First-principles data

the aqueous [Mn(C3H2O4)(H2O)4]⁺ ion (octahedral, quintet, ligand bound by 2 carboxyl O; ligand, in any protonation state: malonate) was studied in ωB97M-V/SMD//B3LYP-D4 with no outer waters, where its Wiberg bond order from Mn to the ligand's carboxyl O equals 0.53, its lowest Wiberg bond order from Mn to water equals 0.16 and its highest Wiberg bond order from Mn to water equals 0.27.